Within r2SCAN, chalcopyrite silver aluminum sulfide (I-42d) is found to have a thermal pressure slope ∂P$_{th}$/∂T along a at room temperature of 1.6 MPa/K, a thermal pressure slope ∂P$_{th}$/∂T along b at room temperature of 1.6 MPa/K and a c-axis thermal pressure coefficient at room temperature of 1.1 MPa/K.